Computed values

Formula, Symmetry, System, Method, ΔH_sol(Sn on Ge site) [eV], Ge-site substitutional solution enthalpy of Sn at solute saturation [eV], Misfit volume of substitutional tin on the germanium sublattice [Å3]
manganese iron germanide (Mn₂FeGe₅), P-4n2, tin dissolved at low concentration, r²SCAN, 0.39, 0.39, 8.0